Compound  Symmetry  Method  Result
K6GaAs3  P2_1/m  r2SCAN+rVV10  V/N 30.4 Å³ per atom
Pd15Sn4Bi  P4/mmm  r2SCAN meta-GGA  bismuth 6s occupation number per atom 1.7; DOS-weighted average of E − EF over occupied Bi 6s states -11.49 eV; bismuth 6p occupation number per atom 2.9; DOS-weighted average of E − EF over occupied Bi 6p states -4.84 eV